DFT results

Formula; Symmetry; System; Theory; Remark; Gallium-69 hyperfine parameter along the principal axis of weakest coupling [MHz]; ⁶⁹Ga principal hyperfine coupling constant (second largest in magnitude) [MHz]; ⁶⁹Ga A-tensor eigenvalue of largest magnitude [MHz]
wurtzite gallium mononitride; P63mc, #186; S-vacancy pair (SN–VGa), charge -1, spin 1/2, about C1 symmetry, nucleus: Ga with 3 N at 1.92 to 1.94 Å and 1 S at 2.27 Å, 5.27 Å from the atom with the most spin; HSE06; the isotropic part lacks core polarization; 8.84; 8.93; 16.9